Computed values

| Compound | Space group | Case | Method | Remark | Result |
|---|---|---|---|---|---|
| gas-phase protolysis TaH3Cp2 + HCl → TaH3CpCl + CpH | - | - | PW6B95-D3(BJ)//ωB97X-D3(BJ) | the same calculation in ωB97M-V missed its lab check on activation energies | activation enthalpy ΔH‡ at 298 K for the singlet pathway from isolated reactants 153.9 kJ/mol |
| reaction Co(iPr-dad)2* → Co(CH3CH(CH3)NCHCNCH(CH3)CH3)(iPr-dad)* + H* on Si-terminated CoSi2(111) precovered with 2.0 N(CH3)2 per nm² | - | 1.49 nm² cell, iPr-dad: 1,4-diisopropyl-1,4-diazabutadiene | rev-vdW-DF2 | this method missed its lab check on clean surfaces' barriers; the barrier may be too high, as the path starts above the reactants' lowest state | reaction barrier measured from the adsorbed reactant 0.81 eV; ΔETS relative to the clean surface (gas-phase reference for both) 0.40 eV |
| amorphous SiO2 surface with 1.4 free OH/nm² | - | etch step (*O)2Si(OH)2 + H2O(g) → (*O)Si(OH)3 + *OH (H2O breaking the Si-O back bond; once the site has reacted with 1 H2O), reacting Si initially has O nearest neighbors at 1.61, 1.62, 1.63 and 1.63 Å and loses its bond to the one at 1.63 Å, 1.45 nm² cell | r²SCAN+rVV10 | one patch of a glass that a learned potential made; one site of one small amorphous model; the surface is metastable, as it has a lower form | shift in the cell's outward dipole moment in the adsorbed-product state, referenced to the surface before the step -0.09 e Å |
| single Hf adatom at a close-packed step of Ta(110) | - | - | transition-state theory on PBEsol | the same calculation in r2SCAN+rVV10 missed its lab check on barriers | per-path rate constant for adatom hopping on the terrace at 25 °C 2.1e+06 s⁻¹; per-path rate constant for adatom hopping on the terrace at 100 °C 3.1e+07 s⁻¹; per-path rate constant for adatom hopping on the terrace at 250 °C 6.7e+08 s⁻¹; per-path rate constant for adatom hopping on the terrace at 400 °C 3.6e+09 s⁻¹ |
| loss of one F atom from adsorbed MoF6 to the Mo(321) surface, leaving MoF5* and F*, at a CO precoverage of 7.2 per nm² | - | slab area 1.11 × 10⁻¹⁴ cm² per cell | RPBE//rev-vdW-DF2 | the layer rearranges into a higher form than its reference, and a lower one may exist | ETS relative to the gas-phase reactant -0.02 eV |
| alpha-Al2O3 | R-3c | Hf on Al's site next to Zn on Al's site, charge 0, atom: Hf with 6 O at 2.02 to 2.05 Å, part of the defect | DFT-r2SCAN | - | QTAIM atomic charge of Hf in the ground state 2.62 e |
| bcc Mo(110) / AlAu2-terminated P21/m AuAl(101) junction | - | bottom layer named first, 13:3 surface-cell coincidence, residual strain ≤ 1.7%, close-packed rows at 6° to those of the preceding crystal | r²SCAN + Landauer transport | this method missed its lab check on sharp joins of pure metals; an idealized interface; a layer is distorted or partly rebuilt; may not be converged; a lower structure may exist | RA 2.57 fΩ m² |
| hydrogen-terminated Ge(110) surface | - | reaction SiH3CH3(g) + H* → SiH2CH3* + H2(g) (exchange with a surface group; the two bonds swap partners) at a surface Ge atom, slab model with a 1.36 nm² lateral cell | ωB97M-V//r²SCAN+rVV10 with a CCSD(T) cluster correction | not checked against measurements | activation barrier relative to the adsorbed state 2.57 eV; apparent barrier referenced to separated reactants 2.33 eV; backward barrier from the adsorbed products 2.67 eV; effective energy barrier including the desorption step (largest climb from any state to any later state) 2.57 eV |